First-principles data

## tetragonal Ag9Zn [P4/m]
DFT-r2SCAN results
N(E) within ~0.2 eV of EF: 0.265 states/eV per atom

## monoclinic Au3Cu7 [C2/m], +2.4% uniaxial strain parallel to [100]
DFT-HSE06 results
N(E) within ~0.2 eV of EF: 0.220 states/eV per atom

## hexagonal Cu6In2BiSb [P-6m2]
DFT-r2SCAN results
ΔHf: 0.19 eV atom⁻¹

## tetragonal Hg8Ag [I4/mmm], using the Au8Ag cell parameters
MGGAC results
N(E) within ~0.2 eV of EF: 0.306 states/eV per atom

## tetragonal MgAg2SnS4 [I-42m]
DFT-PBEsol results
V/N: 23.2 Å^3/atom

## Ba2TiGeO6 [P4/mmm], on the lattice of Ba2ZrGeO6
MS1 results
median photon energy of the optical transitions: 6.697 eV

## tetragonal TaTi2Mo3 [I4/mmm]
DFT-PBEsol results
C33: 281.7 GPa
C44: 26.73 GPa
Voigt-Reuss-Hill Poisson ratio ν_VRH: 0.412
longitudinal sound speed in the polycrystalline material: 5.050 km s⁻¹
S-wave velocity of the polycrystalline material: 1.956 km s⁻¹
Debye temperature derived from elastic moduli: 263.9 K

## monoclinic CrTa4NbC6 [P2/m]
DFT (LDA) results
magnetic moment per atom: 0.13 Bohr magnetons per atom

## tetragonal CsAgCdS2 [I-4m2]
SevenNet-0 (machine-learned potential) results
lowest zone-center optical phonon frequency (negative if imaginary): 34.98 cm-1

## monoclinic manganese diiodide [C2/m], using the MnAt2 cell parameters
HSE06+D3(BJ) results
orientationally averaged effective hole mass (harmonic average): 0.752 m_e
maximum spin magnetic moment on a single atom: 4.713 μ_B
experimental value: unstrained MnI2 (CdI2 type, P-3m1): ordered moment 4.6 μB (for Mn, helimagnetic phase)

## Ba2NiAg3Si2 [P3m1], at 2 GPa
DFT-r2SCAN results
unit-cell parameter a: 4.361 angstrom
c lattice constant: 11.21 angstrom
mass density: 6.413 g/cm^3
avg. NN distance rNN: 2.706 angstrom
shortest Ag–neighbor distance in the first coordination shell: 2.577 angstrom
maximum first-shell Ag–neighbour separation r_max: 2.765 angstrom

## trigonal Hg4S2SeTe [P3m1]
Stillinger-Weber (force field) results
lowest zone-center optical phonon frequency (negative if imaginary): 17.05 cm-1